DFT results

Calculations on BaO6BrCl (Cc) with PBE+D3 (remark: doubtful) yield a direction-averaged hole mass mh (harmonic mean) of 4.978 m_e.
With PBE+D3(BJ), we obtain for ZrPtS4 (P2/m) (-1% uniaxial strain along [010]) a length of lattice vector a of 5.645 angstrom, a b of 3.572 angstrom, a c-axis lattice parameter of 5.839 angstrom, a ρ of 5.852 g cm⁻³, a mean distance to the closest neighbouring atom of 2.447 angstrom and a minimum first-shell coordination distance d_min of S of 2.415 angstrom.
Calculations on TiTaRu₂ (Pmma) with PBE yield a ΔHf of -0.53 eV/atom.
With PW91, we obtain for Au₂In₂SnSb (Pmm2) an average DOS within approximately ±0.4 eV of the Fermi level of 0.383 states/eV per atom.
Calculations on B2 MnPt with r²SCAN+rVV10 (remark: not the ground state; doubtful) yield an average DOS within approximately ±0.2 eV of the Fermi level of 0.554 states/eV per atom, a Fermi velocity averaged over the Fermi surface of 4.807 10⁵ m/s and a spin polarisation in the vicinity of the Fermi level of -47.07 %.
Calculations on Ta₂Nb₄AsP₅ (Imm2) (ε_biax = +1.5% in the (001) plane) with PBEsol yield a distance from niobium to the furthest atom in its first coordination sphere of 2.605 angstrom and an out-of-plane strain normal to (001) of -1.446 %.
Calculations on Cd₂ZnS₂Se (Imm2) (ε_biax = -1.6% in the (010) plane) with PET-OMAD-S (machine-learned potential) yield an atomic volume of 23.5 Å³/atom.
Calculations on Ba₂CaHf₃O₉ (Amm2) with MACE-MPA-0 (machine-learned potential) (remark: without LO-TO splitting) yield a highest Γ-point phonon frequency of 776 cm-1.